Calculated properties

Ga$_{4}$Te$_{5}$S (space group Cm) by WC → effective mass of electrons 0.32 m₀
AgAu5In2 (space group I4/mmm) by DFT-PBEsol → volume 18 Å³ per atom
Zr$_{3}$FeRh$_{2}$ (space group P4/mmm) by hybrid DFT (HSE06) → magnetic moment 0.4 μB/atom
Fr$_{3}$Cs$_{3}$H$_{2}$F$_{4}$ (space group C2/m) by r2SCAN+SOC → computed direct gap E$_{g}$,dir 3.358 eV
SnSi5C6 (space group P3m1) by DFT-PBEsol → effective mass of electrons 0.44 m₀
AgGaS$_{2}$ (space group R3m) by RPA@r2SCAN → ΔH$_{f}$ -0.5 eV/atom [experiment: AgGaS2 (I-42d): formation enthalpy -302.8 kJ/mol, or -0.7846 eV/atom (298 K, EMF)]
In$_{4}$GaP$_{2}$Sb$_{3}$ (space group R3m) by N12 → volume 29 Å³ per atom
Ti$_{5}$Pt (space group Cmmm) by rev-vdW-DF2 → DOS within ~0.2 eV of E$_{F}$ 1.285 states/eV per atom